* Al1 Ga1 N2 [R-3m]: DFT-LDA volume per atom 8.7 Å³/atom
* K8 Li3 Na1 Sb4 [Imm2]: DFT (PBEsol) volume per atom 34.3 Å³/atom
* As2 Ga3 P2 Sb1 [R3m]: DFT (r2SCAN) volume per atom 23.8 Å³/atom
* Au1 Fe1 [P4/mmm]: hybrid DFT (HSE06) volume per atom 15.7 Å³/atom